Computed values

According to GFN1-xTB (tight binding), Ti₃GeO₈ (Cm) (-1.5% isotropic strain within the (100) plane) (remark: doubtful: it relaxed to a cell whose proportions differ from the given one's by over 8%) has a cell volume per atom of 10.2 A^3/atom. When Rb2Te (phase not stated) is measured, the band gap is 3.3 eV. According to DFT-PBE, rubidium telluride (P6₃/mmc) has a computed VBM–CBM gap of 1.74 eV. At the DFT (LDA) level, ordered W₀.₅Mo₀.₅Se₀.₅S₀.₅Te (P3m1) (remark: doubtful) shows a CBM effective mass of 0.54 m_e. According to DFT-PBE, ordered GeCd₀.₅Zn₀.₅O₂ (Pm) has a formation energy per atom of -1.08 eV per atom. According to DFT-PBEsol, ordered Nb₀.₅Ta₀.₅Al₃ (C2/m) (-2% isotropic strain within the (001) plane) has a DOS within ~0.2 eV of E_F of 0.138 states/eV per atom. According to DFT-PBEsol, MoVS2Se2 (P3m1) has a DOS within ~0.2 eV of E_F of 0.439 states/eV per atom, a spin polarization near E_F of -21.84 % and a largest atomic spin magnetic moment of 0.395 μ_B. At the WC level, ordered SrZr₀.₅Ti₀.₅O₃ (I4/m) shows a formation energy per atom of -3.46 eV per atom. At the WC level, NaAuCl₂ (sodium gold chloride) (P4/mmm) shows a cell volume per atom of 20.8 A^3/atom. According to DFT-r2SCAN, TiIrCoAl (P4mm) has a DOS within ~0.2 eV of E_F of 0.546 states/eV per atom. At the DFT-r2SCAN level, BaAs2 (P6/mmm) (on the lattice of BaSi2) (remark: doubtful) shows a ⟨v_F⟩ of 6.905 10⁵ m/s. At the DFT-PBE level, Ge2Sn2STe3 (Pmmm) shows a cell volume per atom of 28.6 A^3/atom. According to PBE+D3(BJ), ordered GaTe₀.₂₅Se₀.₇₅ (P3m1) (under +2.25% shear between [11̄00] and [0001]) has a reciprocal of the direction-averaged inverse hole effective mass of 0.150 m_e, a strain energy per atom of 0.410 meV per atom and a shear stress of 0.227 GPa.